{"compound": "CuO8Zn7", "space_group": "P4/mmm", "method": "DFT-HSE06", "maximum spin magnetic moment on a single atom [μ_B]": 0.780}
{"compound": "C4H4O2", "space_group": "P21", "system": "under an applied pressure of 1 GPa", "method": "r2SCAN+D3(BJ)", "CBM effective mass [m₀]": 1.67}
{"compound": "Pt3SSe5", "space_group": "P31m", "system": "uniaxial [11-20] strain of +1%", "method": "HSE06+D3(BJ)", "remark": "doubtful: it relaxed to a cell whose proportions differ from the given one's by over 8%", "volume per atom [Å³ per atom]": 18.7}
{"compound": "BeBiPSn", "space_group": "Cc", "method": "DFT-HSE06", "Debye temperature (elastic) [K]": 287.0}